Calculated properties

amorphous indium-gallium oxide (3:1 In:Ga), O atom (bonded to 2 In and 1 Ga; 3.16 Å from the defect) at interstitial H (charge -1; as H on metal; nearest metals In at 1.8 Å, In at 2.3 Å, Ga at 2.4 Å, Ga at 2.6 Å and Ga at 2.9 Å); r²SCAN (remark: such values missed their lab check; a learned potential made the glass; it may ionize in a larger cell; usually not the lowest form at this charge); ¹⁷O quadrupolar coupling constant C_Q: 4.71 MHz; electric field gradient asymmetry parameter: 0.65
rutile GeO2 in P42/mnm, Rh on Ge's site, charge +1, spin 1, about D2h symmetry, nucleus: Rh with 6 O at 1.91 to 1.92 Å, part of the defect and with the most spin; r2SCAN on HSE06 geometries (remark: transition-metal guests' couplings missed their lab check; the orbital term is left out, and may be large); ¹⁰³Rh isotropic hyperfine parameter a: 33.3 MHz; anisotropic ¹⁰³Rh hyperfine constant b (A∥ = a + 2b): -9.13 MHz
surface reaction Si<sub>2</sub>Cl<sub>6</sub>(ads) → 2 SiCl<sub>3</sub>(ads) on Si-terminated tetragonal MoSi<sub>2</sub>(112) with 19.4 Mo per nm² coadsorbed, 1.24 nm² cell; r2SCAN+rVV10//rev-vdW-DF2 (remark: the same calculation in rev-vdW-DF2 missed its lab check on clean surfaces' barriers; only an estimate, as no saddle converged; a reactant or product has no intact minimum); TS energy vs. gas-phase reactant: -1.51 eV
reaction of Si(OH)<sub>2</sub>F-NHSiH<sub>3</sub> (Si3N4 cluster model) with two HF in water to break the Si–N bond, 3 further explicit waters, etchant at 1 mol/L, its parts already together, associative path; LC-ωPBE-D3(BJ)/SMD//B3LYP-D4 (remark: this method missed its lab check; ωB97M-V's Si-N barriers are far below those from measured etch rates); Gibbs free energy of activation ΔG‡ at 25 °C for the greatest climb from the reactants or any previously reached minimum: 45.1 kJ mol⁻¹; log10 of the pseudo-first-order Eyring rate constant per bond in s⁻¹ at 25 °C and 1 mol/L preassociated etchant: 4.9
monoclinic hafnium oxide in P2<sub>1</sub>/c, (Si<sub>Hf</sub>–La<sub>Hf</sub>) defect complex, charge 0, spin 1/2, about C1 symmetry, nucleus: La with 7 O at 2.22 to 2.60 Å, part of the defect, 4.41 Å from the atom with the most spin; PBEsol on HSE06 geometries (remark: a lower, rearranged state exists; the isotropic part lacks core polarization); ¹³⁹La isotropic hyperfine coupling constant: 38.7 MHz; anisotropic HF constant b of ¹³⁹La (defined by A∥ = a + 2b): 11.8 MHz
boron interstitial in amorphous Ni<sub>50</sub>Zr<sub>50</sub>, relaxed from the largest voids, mean over sites; PBEsol on r2SCAN geometries (remark: not checked against measurements; a learned potential made the glass); solution energy relative to bulk B: -0.96 eV; saddle-point energy of the lowest-barrier hop relative to bulk B: -0.09 eV
diamond-cubic Ge in Fd-3m, As on Ge's site next to As on Ge's site, in its lowest form at each charge; r²SCAN; relaxation volume of the defect with charge 0: 6.4 Å^3; slope of the defect formation energy versus biaxial strain in the (001) plane (tensile positive) for charge state 0: -37 meV/%; rate of change of the formation energy with uniaxial-stress tensile strain along [110], q = 0, lowest value over orientations: -41 meV/%; rate of change of the formation energy with uniaxial-stress tensile strain along [110], q = 0, highest value over orientations: 5 meV/%
H-terminated Si(110) (one H per surface Si atom), etch step (*Si)(*SiH)2Si• + PF5(g) → (*Si)(*SiH)2SiF + PF4(g) (the dangling bond taking F from PF5), 1.25 nm² cell; r2SCAN+rVV10; newly formed Si–F bond distance in the product state: 1.62 Å
transition state for gas-phase oxidative addition of SiH<sub>2</sub>Cl<sub>2</sub> to IrCl(CO)<sub>3</sub> to give Ir(SiH<sub>2</sub>Cl)Cl<sub>2</sub>(CO)<sub>3</sub>, singlet path; ωB97X-D3(BJ); magnitude of the imaginary vibrational frequency: 136 cm⁻¹; Hirshfeld charge of the first reactant fragment: 0.13 e
amorphous In2O3, O atom (bonded to 4 In; 3.47 Å from the defect) at two interstitial H from a split H2 (charge 0; as one H on metal and a hydroxyl; the metals nearest to either H are In at 1.7 Å, In at 2.7 Å, In at 2.8 Å, In at 2.9 Å and In at 3.2 Å); r²SCAN (remark: not checked against measurements; a learned potential made the glass; includes a lasting rearrangement of the glass; with the core hole its sign may differ); initial-state contribution to the O 1s binding energy shift from the average over O atoms in the defect-free film: 0.42 eV; initial-state contribution to the O 1s binding energy shift, referenced to the same atom with no defect present: 0.09 eV
VSi<sub>2</sub> (vanadium disilicide) in P6<sub>2</sub>22, B at a vacancy trap on the V sublattice, B next to 4 Si and 3 V, including the vacancy's formation, B taken from α-rhombohedral B, removed V referred to the pure element; PBEsol on rescaled r2SCAN geometries (remark: not checked against measurements); dissolution energy neglecting zero-point vibrations: 4.21 eV
amorphous indium-zinc oxide (1:3 In:Zn), Zn atom (neighbours O at 1.97, 2.00 and 2.06 Å; H at 1.63 Å; nearest metal Zn at 2.89 Å; 1.63 Å from the defect) at an O vacancy with one H 3.4 Å away (charge -1; as H on metal; the missing O was bonded to 4 Zn; the metals nearest to the vacant site are In at 1.8 Å, Zn at 1.9 Å, Zn at 1.9 Å, Zn at 2.7 Å and Zn at 3.1 Å); HSE06 ΔSCF on r2SCAN geometries (remark: not checked against measurements; a learned potential made the glass; it may ionize in a larger cell; metals trap two of the electrons, and in HSE06 such forms are almost never as stable as charge +1; without the cell's charged background, about 0.2 eV higher per unit of positive charge); Zn 2p binding energy relative to the average for zinc in the defect-free film: 0.26 eV